Calculated properties

crystal  symmetry  theory  remark  E − E(Fddd) [meV/atom]
TiSi$_{2}$ (titanium disilicide)  Fm-3m, cubic  DFT (LDA)  doubtful: it includes the strain energy of another functional's geometry  750.5
anatase-type SnO2  I41/amd  DFT-r2SCAN  -  -425.4
TaSi$_{2}$ (tantalum disilicide)  I4/mmm, tetragonal  MACE-MPA-0 (machine-learned potential)  -  65.95
low cristobalite (silicon dioxide)  -  MACE-MPA-0 (machine-learned potential)  -  -16.64
NbGe$_{2}$ (niobium digermanide)  Cmcm, orthorhombic  DFT-PBEsol  doubtful: it includes the strain energy of another functional's geometry  135.5